We ran r²SCAN+rVV10 on perovskite BaZrO3 with 2 Gd for Ba and 1 Ba vacancy in 8 formula units (lowest arrangement found, stress-free, space group Pmm2) (remark: not checked against measurements) and found that its average bond length d$_{av}$ of Gd is 2.432 Å, its shortest Gd–X bond (X = any bonded atom) is 2.316 Å, its effective number of neighbours coordinating gadolinium is 6.7, its max. Gd displacement from ideal site is 0.68 Å, its average bond length d$_{av}$ of Ba is 2.851 Å and its shortest Ba–X bond (X = any bonded atom) is 2.638 Å.